Calculated properties

According to r2SCAN+D3, OsC2O2I3 [P1] has a calculated direct band gap of 1.13 eV.
According to HSE06, KRbS [Pnma] has a calculated direct band gap of 3.41 eV.
According to HSE06, WLuO4Cl [P-1] has a calculated direct band gap of 5.05 eV.
At the HSE06 level, CsSeF7 [R3] shows a calculated direct band gap of 2.02 eV.
According to r2SCAN0, ThRb2F6 [P-62m] has a calculated direct band gap of 10.08 eV, a density of 5.56 g/cm3 and a ΔE vs. competing phases of -27 meV/atom.
At the HSE06 level, BiSb2S2 [C2/m] shows a calculated direct band gap of 0.68 eV.
At the HSE06 level, CaSrOI2 [C2/m] shows a calculated direct band gap of 4.53 eV.
According to HSE06+D3, H3Br4O2Cl [P1] has a calculated direct band gap of 3.45 eV and a density of 2.76 g/cm3.
At the HSE06 level, Au3Cs3As2 [R-3m] shows a calculated direct band gap of 1.91 eV.
According to HSE06, Li2CaSi [P63/mmc] has a calculated direct band gap of 0.42 eV.
According to r2SCAN+rVV10, BeHPO4·2H2O [P1] has a calculated direct band gap of 6.62 eV.
According to HSE06, CsSbF6 [F-43m] has a calculated direct band gap of 8.18 eV, a density of 2.91 g/cm3 and a ΔE vs. competing phases of 31 meV/atom.
According to HSE06, CdBiTlTe3 [P63mc] has a calculated direct band gap of 1.15 eV.
According to r2SCAN+U, FeNa2O4 [Cmcm] has a calculated direct band gap of 2.06 eV.
At the HSE06+D3 level, AsI3 [R-3] shows a calculated direct band gap of 2.85 eV, a density of 5.30 g/cm3 and a ΔE vs. competing phases of -75 meV/atom. Experimentally, it has a density of 4.69 g/cm³ (298 K).
At the r2SCAN+rVV10 level, BrF [P21] shows a calculated direct band gap of 1.84 eV.